Rb2HgGeSe4 (space group I-4), (100) surface, 11.6 Å film | HSE | average nearest-neighbor distance: 2.657 Å | height difference between the highest and lowest nuclei in the film: 10.78 Å | minimum atomic pair distance r_min: 2.275 Å
TbAgTe2 (space group P-421m), (100) slab, 13.9 Å thin film | GGA-PBEsol (remark: not the ground state) | average nearest-neighbor distance: 2.824 Å | height difference between the highest and lowest nuclei in the film: 13.94 Å | minimum atomic pair distance r_min: 2.680 Å
Co3Pt2Ni4, (100)-oriented film, ~11 Å thick, indexed on the ordered crystal's axes, outermost Ni replaced by Fe | GGA-PBEsol | average nearest-neighbor distance: 2.445 Å | thickness between the outermost atoms: 10.10 Å | nearest-neighbour separation between a substitutional atom and the host film: 2.456 Å
Cs2BaCd2O4 (space group C2/m), (010) slab, 5.9 Å thin film | HSE | average nearest-neighbor distance: 2.287 Å | height difference between the highest and lowest nuclei in the film: 4.376 Å | minimum atomic pair distance r_min: 1.993 Å
LaCoPdP2 (space group P4/nmm), (110) slab, 4.1 Å thin film | r²SCAN | average nearest-neighbor distance: 2.378 Å | height difference between the highest and lowest nuclei in the film: 2.780 Å | minimum atomic pair distance r_min: 2.158 Å
TiVS3 (space group P21/m), (100) surface, 11.4 Å film | r²SCAN (remark: doubtful) | average nearest-neighbor distance: 2.347 Å | height difference between the highest and lowest nuclei in the film: 11.60 Å | minimum atomic pair distance r_min: 2.233 Å
Ba2As (space group Fm-3m), (110) slab, 10.9 Å thin film | r²SCAN | average nearest-neighbor distance: 3.326 Å | height difference between the highest and lowest nuclei in the film: 8.352 Å | minimum atomic pair distance r_min: 3.325 Å
TiFe2Ga (space group Fm-3m), (110) surface, 4.1 Å film | r²SCAN | average nearest-neighbor distance: 2.419 Å | height difference between the highest and lowest nuclei in the film: 2.643 Å | minimum atomic pair distance r_min: 2.401 Å
Fr4TlBr5 (space group I4), (110) slab, 16.0 Å thin film | r²SCAN | average nearest-neighbor distance: 3.461 Å | height difference between the highest and lowest nuclei in the film: 14.47 Å | minimum atomic pair distance r_min: 3.200 Å
MgSc4PtCu2 (space group R-3m), (10-10) surface, 6.7 Å film | r²SCAN | average nearest-neighbor distance: 2.701 Å | height difference between the highest and lowest nuclei in the film: 6.083 Å | minimum atomic pair distance r_min: 2.545 Å
Y5Ru4Ni (space group P4/mmm), (101) slab, 6.6 Å thin film | r²SCAN | average nearest-neighbor distance: 2.658 Å | height difference between the highest and lowest nuclei in the film: 5.588 Å | minimum atomic pair distance r_min: 2.296 Å
Ni3InAl2, (110)-oriented film, ~8 Å thick, indexed on the ordered crystal's axes, outermost Al replaced by Ga | GGA-PBEsol | average nearest-neighbor distance: 2.446 Å | thickness between the outermost atoms: 6.743 Å | nearest-neighbour separation between a substitutional atom and the host film: 2.444 Å
ZrIrP (space group Pnma), (100) slab, 9.7 Å thin film | r²SCAN | average nearest-neighbor distance: 2.452 Å | height difference between the highest and lowest nuclei in the film: 9.321 Å | minimum atomic pair distance r_min: 2.289 Å
Mo2Ru5 (space group R-3m), (11-20) surface, 4.0 Å film | r²SCAN | average nearest-neighbor distance: 2.476 Å | height difference between the highest and lowest nuclei in the film: 2.448 Å | minimum atomic pair distance r_min: 2.385 Å
LaPtPdGa2 (space group P4/nmm), (100) surface, 4.3 Å film | r²SCAN | average nearest-neighbor distance: 2.573 Å | height difference between the highest and lowest nuclei in the film: 2.666 Å | minimum atomic pair distance r_min: 2.466 Å
half-Heusler ThRhSb, (110) slab, 4.7 Å thin film | r²SCAN | average nearest-neighbor distance: 2.586 Å | height difference between the highest and lowest nuclei in the film: 2.644 Å
TaNb2Mo3 (space group Amm2), (010) slab, 8.0 Å thin film | r²SCAN | average nearest-neighbor distance: 2.584 Å | height difference between the highest and lowest nuclei in the film: 6.420 Å | minimum atomic pair distance r_min: 2.420 Å
ordered Ba0.5Sr0.5Se0.5Te0.5 (space group R3m), (11-20) slab, 7.0 Å thin film | r²SCAN | average nearest-neighbor distance: 3.179 Å | height difference between the highest and lowest nuclei in the film: 5.038 Å | minimum atomic pair distance r_min: 3.076 Å
Ag2CuSn (space group Pmmn), (100) slab, 6.9 Å thin film | r²SCAN | average nearest-neighbor distance: 2.827 Å | height difference between the highest and lowest nuclei in the film: 4.961 Å | minimum atomic pair distance r_min: 2.772 Å
U2BiN2 (space group I4/mmm), (101) slab, 3.7 Å thin film | GGA-PBEsol | average nearest-neighbor distance: 2.330 Å | height difference between the highest and lowest nuclei in the film: 1.925 Å | minimum atomic pair distance r_min: 2.144 Å
CoSn4 (space group Ccce), (010) slab, 17.2 Å thin film | GGA-PBEsol | average nearest-neighbor distance: 2.644 Å | height difference between the highest and lowest nuclei in the film: 14.30 Å | minimum atomic pair distance r_min: 2.605 Å
FeCoSi (space group P-62m), (10-10) slab, 5.1 Å thin film | GGA-PBEsol | average nearest-neighbor distance: 2.260 Å | height difference between the highest and lowest nuclei in the film: 3.519 Å | minimum atomic pair distance r_min: 2.208 Å
LaAu2ZnGa2 (space group P-3m1), (11-20) slab, 4.4 Å thin film | r²SCAN | average nearest-neighbor distance: 2.753 Å | height difference between the highest and lowest nuclei in the film: 2.626 Å | minimum atomic pair distance r_min: 2.652 Å
TiCoAl2, (11-20)-oriented film, ~8 Å thick, indexed on the ordered crystal's axes, outermost Al replaced by Cu | GGA-PBEsol | average nearest-neighbor distance: 2.455 Å | thickness between the outermost atoms: 7.073 Å | nearest-neighbour separation between a substitutional atom and the host film: 2.497 Å